| crystal | case | functional | remark | shortest Pd-Ir distance from the solute [Å] | shortest Pd-O distance from the solute [Å] | shortest Pd-Si distance from the solute [Å] | Bader charge of the Pd solute [e] | Voronoi volume of the Pd solute [Å³] |
|---|---|---|---|---|---|---|---|---|
| Pd segregant at the O-terminated Ir(111)/SiO₂(0001) coincidence interface (SiO₂ as α-quartz) | lowest-energy site, one solute atom per 0.83 nm², 13:4 surface unit cell match, twist angle 13.9°, SiO₂ strain -0.4% and -0.4% | r²SCAN | an idealized interface, with no sites tried inside the SiO2; the partner has distorted | 2.72 | 2.94 | 3.38 | 0.11 | 16.8 |